zinc-blende SiGe, yttrium-for-silicon substitution, an ordered alloy, in its lowest form at each charge
functional: HSE06
remark: not checked against measurements
Fermi level above E_V at which the stable charge state changes between 0 and -1, for a hydrostatic volume change of -1.5%: 0.303 eV
Fermi level above E_V at which the stable charge state changes between 0 and -1, for a hydrostatic volume change of +1.5%: 0.363 eV
Fermi level above E_V at which the stable charge state changes between 0 and -1, for the lowest-energy defect orientation at +1% strain under uniaxial stress along [110]: 0.291 eV

wurtzite AlN in P63mc, B on Al's site next to O on N's site, in its lowest form at each charge
functional: HSE06
remark: not checked against measurements
Fermi level above E_V at which the stable charge state changes between +1 and 0, for a hydrostatic volume change of -1.5%: 4.767 eV
Fermi level above E_V at which the stable charge state changes between +1 and 0, for a hydrostatic volume change of +1.5%: 4.706 eV
CTL (+1/0) referenced to the valence band edge, -2% in-plane biaxial strain on (001): 4.906 eV
CTL (+1/0) referenced to the valence band edge, +2% in-plane biaxial strain on (001): 4.552 eV
Fermi level above E_V at which the stable charge state changes between +1 and 0, for the lowest-energy defect orientation at -1% strain under uniaxial stress along [100]: 4.765 eV
Fermi level above E_V at which the stable charge state changes between +1 and 0, for the lowest-energy defect orientation at +1% strain under uniaxial stress along [100]: 4.698 eV

HfO2 in Pca21, N on O's site next to interstitial H, in its lowest form at each charge
functional: HSE06
remark: not checked against measurements
Fermi level above E_V at which the stable charge state changes between +2 and 0, for a hydrostatic volume change of -1.5%: 1.494 eV
Fermi level above E_V at which the stable charge state changes between +2 and 0, for a hydrostatic volume change of +1.5%: 1.584 eV
CTL (+2/0) referenced to the valence band edge, -2% in-plane biaxial strain on (001): 1.468 eV
CTL (+2/0) referenced to the valence band edge, +2% in-plane biaxial strain on (001): 1.604 eV
ε(+2/0) − E_VBM under [100] uniaxial stress at -1% strain: 1.531 eV
ε(+2/0) − E_VBM under [100] uniaxial stress at +1% strain: 1.545 eV

diamond (C), osmium substitutional, in its lowest form at each charge
functional: HSE06
Fermi level above E_V at which the stable charge state changes between 0 and -1, for a hydrostatic volume change of -1.5%: 5.120 eV
Fermi level above E_V at which the stable charge state changes between 0 and -1, for a hydrostatic volume change of +1.5%: 5.064 eV
charge transition level ε(0/-1) relative to the VBM at -2% biaxial strain in the (001) plane, most favorable defect orientation: 4.984 eV
Fermi level above E_V at which the stable charge state changes between 0 and -1, for the lowest-energy defect orientation at -1% strain under uniaxial stress along [110]: 5.033 eV
Fermi level above E_V at which the stable charge state changes between 0 and -1, for the lowest-energy defect orientation at +1% strain under uniaxial stress along [110]: 4.983 eV

4H-SiC in P63mc, interstitial C next to interstitial H, in its lowest form at each charge
functional: HSE06
remark: not checked against measurements
Fermi level above E_V at which the stable charge state changes between 0 and -1, for a hydrostatic volume change of -1.5%: 2.578 eV
Fermi level above E_V at which the stable charge state changes between 0 and -1, for a hydrostatic volume change of +1.5%: 2.614 eV
CTL (0/-1) referenced to the valence band edge, -2% in-plane biaxial strain on (001): 2.660 eV
CTL (0/-1) referenced to the valence band edge, +2% in-plane biaxial strain on (001): 2.376 eV
Fermi level above E_V at which the stable charge state changes between 0 and -1, for the lowest-energy defect orientation at -1% strain under uniaxial stress along [100]: 2.616 eV
Fermi level above E_V at which the stable charge state changes between 0 and -1, for the lowest-energy defect orientation at +1% strain under uniaxial stress along [100]: 2.556 eV

ZrHfO₄ in Pc, gallium-vacancy pair (Ga_Hf–V_O), an ordered alloy, in its lowest form at each charge
functional: HSE06
remark: the supercell may bias an open shell's anisotropy; not checked against measurements
Fermi level above E_V at which the stable charge state changes between +2 and +1, for a hydrostatic volume change of -1.5%: 0.508 eV
Fermi level above E_V at which the stable charge state changes between +2 and +1, for a hydrostatic volume change of +1.5%: 0.537 eV
CTL (+2/+1) referenced to the valence band edge, -2% in-plane biaxial strain on (001): 0.519 eV
CTL (+2/+1) referenced to the valence band edge, +2% in-plane biaxial strain on (001): 0.535 eV
ε(+2/+1) − E_VBM under [100] uniaxial stress at -1% strain: 0.494 eV
ε(+2/+1) − E_VBM under [100] uniaxial stress at +1% strain: 0.540 eV

ZnGaInO₄ in P2/m, nitrogen-for-oxygen substitution, with its cations ordered, in its lowest form at each charge
functional: HSE06
remark: the supercell may bias an open shell's anisotropy; not checked against measurements
Fermi level above E_V at which the stable charge state changes between 0 and -1, for a hydrostatic volume change of -1.5%: 2.134 eV
Fermi level above E_V at which the stable charge state changes between 0 and -1, for a hydrostatic volume change of +1.5%: 2.175 eV
CTL (0/-1) referenced to the valence band edge, -2% in-plane biaxial strain on (001): 2.284 eV
CTL (0/-1) referenced to the valence band edge, +2% in-plane biaxial strain on (001): 1.990 eV
ε(0/-1) − E_VBM under [100] uniaxial stress at -1% strain: 2.180 eV
ε(0/-1) − E_VBM under [100] uniaxial stress at +1% strain: 2.131 eV

α-Al₂O₃, oxygen divacancy (V_O–V_O), in its lowest form at each charge
functional: HSE06
remark: the supercell may bias an open shell's anisotropy; not checked against measurements
Fermi level above E_V at which the stable charge state changes between +2 and +1, for a hydrostatic volume change of -1.5%: 3.671 eV
Fermi level above E_V at which the stable charge state changes between +2 and +1, for a hydrostatic volume change of +1.5%: 3.823 eV
CTL (+2/+1) referenced to the valence band edge, -2% in-plane biaxial strain on (001): 3.527 eV
CTL (+2/+1) referenced to the valence band edge, +2% in-plane biaxial strain on (001): 3.772 eV
Fermi level above E_V at which the stable charge state changes between +2 and +1, for the lowest-energy defect orientation at -1% strain under uniaxial stress along [100]: 3.714 eV
Fermi level above E_V at which the stable charge state changes between +2 and +1, for the lowest-energy defect orientation at +1% strain under uniaxial stress along [100]: 3.766 eV

diamond cubic Si, arsenic-zinc pair (As_Si–Zn_Si), in its lowest form at each charge
functional: HSE06
remark: the spin is unsure
Fermi level above E_V at which the stable charge state changes between +1 and 0, for a hydrostatic volume change of -1.5%: 0.013 eV
Fermi level above E_V at which the stable charge state changes between +1 and 0, for a hydrostatic volume change of +1.5%: 0.030 eV

rock-salt MgO, gallium-for-magnesium substitution, in its lowest form at each charge
functional: HSE06
remark: not checked against measurements
Fermi level above E_V at which the stable charge state changes between +1 and -1, for a hydrostatic volume change of -1.5%: 5.813 eV
Fermi level above E_V at which the stable charge state changes between +1 and -1, for a hydrostatic volume change of +1.5%: 5.575 eV
CTL (+1/-1) referenced to the valence band edge, -2% in-plane biaxial strain on (001): 5.867 eV
CTL (+1/-1) referenced to the valence band edge, +2% in-plane biaxial strain on (001): 5.458 eV
ε(+1/-1) − E_VBM under [110] uniaxial stress at -1% strain: 5.711 eV
ε(+1/-1) − E_VBM under [110] uniaxial stress at +1% strain: 5.595 eV

beta-Si₃N₄ in P6₃/m, magnesium-vacancy pair (Mg_Si–V_N), in its lowest form at each charge
functional: HSE06
remark: the supercell may bias an open shell's anisotropy; not checked against measurements
Fermi level above E_V at which the stable charge state changes between -1 and -2, for a hydrostatic volume change of -1.5%: 4.461 eV
Fermi level above E_V at which the stable charge state changes between -1 and -2, for a hydrostatic volume change of +1.5%: 4.263 eV
CTL (-1/-2) referenced to the valence band edge, -2% in-plane biaxial strain on (001): 4.710 eV
CTL (-1/-2) referenced to the valence band edge, +2% in-plane biaxial strain on (001): 4.046 eV
Fermi level above E_V at which the stable charge state changes between -1 and -2, for the lowest-energy defect orientation at -1% strain under uniaxial stress along [100]: 4.382 eV
Fermi level above E_V at which the stable charge state changes between -1 and -2, for the lowest-energy defect orientation at +1% strain under uniaxial stress along [100]: 4.289 eV

α-quartz GeO₂, vacancy-hydrogen pair (V_O–Hᵢ), in its lowest form at each charge
functional: HSE06
remark: not checked against measurements
Fermi level above E_V at which the stable charge state changes between +1 and -1, for a hydrostatic volume change of -1.5%: 4.696 eV
Fermi level above E_V at which the stable charge state changes between +1 and -1, for a hydrostatic volume change of +1.5%: 4.698 eV
CTL (+1/-1) referenced to the valence band edge, -2% in-plane biaxial strain on (001): 4.707 eV
CTL (+1/-1) referenced to the valence band edge, +2% in-plane biaxial strain on (001): 4.674 eV
Fermi level above E_V at which the stable charge state changes between +1 and -1, for the lowest-energy defect orientation at -1% strain under uniaxial stress along [100]: 4.706 eV
Fermi level above E_V at which the stable charge state changes between +1 and -1, for the lowest-energy defect orientation at +1% strain under uniaxial stress along [100]: 4.691 eV

wurtzite GaN in P63mc, As on N's site next to B on Ga's site, in its lowest form at each charge
functional: HSE06
remark: not checked against measurements
Fermi level above E_V at which the stable charge state changes between +2 and +1, for a hydrostatic volume change of -1.5%: 0.442 eV
Fermi level above E_V at which the stable charge state changes between +2 and +1, for a hydrostatic volume change of +1.5%: 0.558 eV
CTL (+2/+1) referenced to the valence band edge, -2% in-plane biaxial strain on (001): 0.394 eV
CTL (+2/+1) referenced to the valence band edge, +2% in-plane biaxial strain on (001): 0.493 eV
Fermi level above E_V at which the stable charge state changes between +2 and +1, for the lowest-energy defect orientation at -1% strain under uniaxial stress along [100]: 0.503 eV
Fermi level above E_V at which the stable charge state changes between +2 and +1, for the lowest-energy defect orientation at +1% strain under uniaxial stress along [100]: 0.558 eV

hafnon (HfSiO₄), nitrogen-for-oxygen substitution, in its lowest form at each charge
functional: HSE06
remark: the supercell may bias an open shell's anisotropy; not checked against measurements
Fermi level above E_V at which the stable charge state changes between 0 and -1, for a hydrostatic volume change of -1.5%: 2.622 eV
Fermi level above E_V at which the stable charge state changes between 0 and -1, for a hydrostatic volume change of +1.5%: 2.591 eV
CTL (0/-1) referenced to the valence band edge, -2% in-plane biaxial strain on (001): 2.603 eV
CTL (0/-1) referenced to the valence band edge, +2% in-plane biaxial strain on (001): 2.582 eV
Fermi level above E_V at which the stable charge state changes between 0 and -1, for the lowest-energy defect orientation at -1% strain under uniaxial stress along [100]: 2.631 eV
Fermi level above E_V at which the stable charge state changes between 0 and -1, for the lowest-energy defect orientation at +1% strain under uniaxial stress along [100]: 2.626 eV

CuAu-type GaInAs₂, indium monovacancy, an ordered alloy, in its lowest form at each charge
functional: HSE06
remark: not checked against measurements
Fermi level above E_V at which the stable charge state changes between 0 and -1, for a hydrostatic volume change of -1.5%: 0.041 eV
Fermi level above E_V at which the stable charge state changes between 0 and -1, for a hydrostatic volume change of +1.5%: 0.151 eV
defect level E(0/-1) − E_v in the most stable orientation, uniaxially stressed to -1% strain along [100] in the tetragonal setting: 0.004 eV
defect level E(0/-1) − E_v in the most stable orientation, uniaxially stressed to +1% strain along [100] in the tetragonal setting: 0.118 eV

wurtzite BeO in P63mc, B on Be's site, in its lowest form at each charge
functional: HSE06
remark: not checked against measurements
Fermi level above E_V at which the stable charge state changes between -1 and -3, for a hydrostatic volume change of -1.5%: 8.597 eV
Fermi level above E_V at which the stable charge state changes between -1 and -3, for a hydrostatic volume change of +1.5%: 8.290 eV
CTL (-1/-3) referenced to the valence band edge, -2% in-plane biaxial strain on (001): 8.714 eV
CTL (-1/-3) referenced to the valence band edge, +2% in-plane biaxial strain on (001): 8.027 eV
Fermi level above E_V at which the stable charge state changes between -1 and -3, for the lowest-energy defect orientation at -1% strain under uniaxial stress along [100]: 8.471 eV
Fermi level above E_V at which the stable charge state changes between -1 and -3, for the lowest-energy defect orientation at +1% strain under uniaxial stress along [100]: 8.341 eV

rhombohedral AlLaO₃ in R3̄c, nitrogen-for-oxygen substitution, in its lowest form at each charge
functional: HSE06
remark: rough, as the host's stress is far from linear; the supercell may bias an open shell's anisotropy; not checked against measurements
Fermi level above E_V at which the stable charge state changes between +3 and 0, for a hydrostatic volume change of -1.5%: 1.239 eV
Fermi level above E_V at which the stable charge state changes between +3 and 0, for a hydrostatic volume change of +1.5%: 1.380 eV
CTL (+3/0) referenced to the valence band edge, +2% in-plane biaxial strain on (001): 1.403 eV
Fermi level above E_V at which the stable charge state changes between +3 and 0, for the lowest-energy defect orientation at -1% strain under uniaxial stress along [100]: 1.215 eV
Fermi level above E_V at which the stable charge state changes between +3 and 0, for the lowest-energy defect orientation at +1% strain under uniaxial stress along [100]: 1.294 eV

beta-Ga₂O₃ in C2/m, carbon-chlorine pair (C_O–Cl_O), in its lowest form at each charge
functional: HSE06
remark: its two charges lie on unlike sites or axes; not checked against measurements
Fermi level above E_V at which the stable charge state changes between +1 and -1, for a hydrostatic volume change of -1.5%: 3.257 eV
Fermi level above E_V at which the stable charge state changes between +1 and -1, for a hydrostatic volume change of +1.5%: 3.180 eV
CTL (+1/-1) referenced to the valence band edge, -2% in-plane biaxial strain on (001): 3.146 eV
CTL (+1/-1) referenced to the valence band edge, +2% in-plane biaxial strain on (001): 3.186 eV
ε(+1/-1) − E_VBM under [100] uniaxial stress at -1% strain: 3.204 eV
ε(+1/-1) − E_VBM under [100] uniaxial stress at +1% strain: 3.228 eV

A-type La₂O₃, germanium-vacancy pair (Ge_La–V_O), in its lowest form at each charge
functional: HSE06
remark: its two charges lie on unlike sites or axes; not checked against measurements
Fermi level above E_V at which the stable charge state changes between +3 and +1, for a hydrostatic volume change of -1.5%: 2.832 eV
Fermi level above E_V at which the stable charge state changes between +3 and +1, for a hydrostatic volume change of +1.5%: 2.859 eV
CTL (+3/+1) referenced to the valence band edge, -2% in-plane biaxial strain on (001): 2.794 eV
CTL (+3/+1) referenced to the valence band edge, +2% in-plane biaxial strain on (001): 2.778 eV
Fermi level above E_V at which the stable charge state changes between +3 and +1, for the lowest-energy defect orientation at -1% strain under uniaxial stress along [100]: 2.826 eV
Fermi level above E_V at which the stable charge state changes between +3 and +1, for the lowest-energy defect orientation at +1% strain under uniaxial stress along [100]: 2.863 eV

rutile SnO₂, oxygen self-interstitial, in its lowest form at each charge
functional: HSE06
remark: the supercell may bias an open shell's anisotropy; not checked against measurements
Fermi level above E_V at which the stable charge state changes between +1 and 0, for a hydrostatic volume change of -1.5%: 0.861 eV
Fermi level above E_V at which the stable charge state changes between +1 and 0, for a hydrostatic volume change of +1.5%: 0.968 eV
CTL (+1/0) referenced to the valence band edge, -2% in-plane biaxial strain on (001): 0.780 eV
CTL (+1/0) referenced to the valence band edge, +2% in-plane biaxial strain on (001): 1.071 eV
Fermi level above E_V at which the stable charge state changes between +1 and 0, for the lowest-energy defect orientation at -1% strain under uniaxial stress along [100]: 0.905 eV
Fermi level above E_V at which the stable charge state changes between +1 and 0, for the lowest-energy defect orientation at +1% strain under uniaxial stress along [100]: 0.936 eV

alpha-quartz SiO₂, platinum interstitial, in its lowest form at each charge
functional: HSE06
remark: the supercell may bias an open shell's anisotropy; not checked against measurements
Fermi level above E_V at which the stable charge state changes between +1 and 0, for a hydrostatic volume change of -1.5%: 3.584 eV
Fermi level above E_V at which the stable charge state changes between +1 and 0, for a hydrostatic volume change of +1.5%: 3.539 eV
CTL (+1/0) referenced to the valence band edge, -2% in-plane biaxial strain on (001): 3.594 eV
Fermi level above E_V at which the stable charge state changes between +1 and 0, for the lowest-energy defect orientation at -1% strain under uniaxial stress along [100]: 3.572 eV
Fermi level above E_V at which the stable charge state changes between +1 and 0, for the lowest-energy defect orientation at +1% strain under uniaxial stress along [100]: 3.529 eV

Si₂N₂O in Cmc2₁, nitrogen–silicon divacancy (V_N–V_Si), in its lowest form at each charge
functional: HSE06
remark: the supercell may bias an open shell's anisotropy; not checked against measurements
Fermi level above E_V at which the stable charge state changes between +1 and 0, for a hydrostatic volume change of -1.5%: 0.952 eV
Fermi level above E_V at which the stable charge state changes between +1 and 0, for a hydrostatic volume change of +1.5%: 0.961 eV
CTL (+1/0) referenced to the valence band edge, -2% in-plane biaxial strain on (001): 1.054 eV
CTL (+1/0) referenced to the valence band edge, +2% in-plane biaxial strain on (001): 0.951 eV
ε(+1/0) − E_VBM under [100] uniaxial stress at -1% strain: 1.027 eV
ε(+1/0) − E_VBM under [100] uniaxial stress at +1% strain: 0.873 eV

m-ZrO₂, selenium-for-oxygen substitution, in its lowest form at each charge
functional: HSE06
remark: the supercell may bias an open shell's anisotropy; not checked against measurements
Fermi level above E_V at which the stable charge state changes between 0 and -1, for a hydrostatic volume change of -1.5%: 5.091 eV
Fermi level above E_V at which the stable charge state changes between 0 and -1, for a hydrostatic volume change of +1.5%: 5.012 eV
CTL (0/-1) referenced to the valence band edge, -2% in-plane biaxial strain on (001): 5.146 eV
CTL (0/-1) referenced to the valence band edge, +2% in-plane biaxial strain on (001): 4.990 eV
ε(0/-1) − E_VBM under [100] uniaxial stress at -1% strain: 5.092 eV
ε(0/-1) − E_VBM under [100] uniaxial stress at +1% strain: 4.996 eV

zinc-blende InP in F4̄3m, titanium-for-indium substitution, in its lowest form at each charge
functional: HSE06
Fermi level above E_V at which the stable charge state changes between +1 and 0, for a hydrostatic volume change of -1.5%: 0.600 eV
Fermi level above E_V at which the stable charge state changes between +1 and 0, for a hydrostatic volume change of +1.5%: 0.586 eV
charge transition level ε(+1/0) relative to the VBM at -2% biaxial strain in the (001) plane, most favorable defect orientation: 0.498 eV
charge transition level ε(+1/0) relative to the VBM at +2% biaxial strain in the (001) plane, most favorable defect orientation: 0.439 eV
Fermi level above E_V at which the stable charge state changes between +1 and 0, for the lowest-energy defect orientation at -1% strain under uniaxial stress along [110]: 0.536 eV
Fermi level above E_V at which the stable charge state changes between +1 and 0, for the lowest-energy defect orientation at +1% strain under uniaxial stress along [110]: 0.555 eV

cubic In₂O₃, osmium-for-indium substitution, in its lowest form at each charge
functional: HSE06
remark: the supercell may bias an open shell's anisotropy; not checked against measurements
Fermi level above E_V at which the stable charge state changes between +2 and +1, for a hydrostatic volume change of -1.5%: 2.090 eV
Fermi level above E_V at which the stable charge state changes between +2 and +1, for a hydrostatic volume change of +1.5%: 2.150 eV
charge transition level ε(+2/+1) relative to the VBM at -2% biaxial strain in the (001) plane, most favorable defect orientation: 2.019 eV
charge transition level ε(+2/+1) relative to the VBM at +2% biaxial strain in the (001) plane, most favorable defect orientation: 2.093 eV
Fermi level above E_V at which the stable charge state changes between +2 and +1, for the lowest-energy defect orientation at -1% strain under uniaxial stress along [110]: 2.117 eV
Fermi level above E_V at which the stable charge state changes between +2 and +1, for the lowest-energy defect orientation at +1% strain under uniaxial stress along [110]: 2.129 eV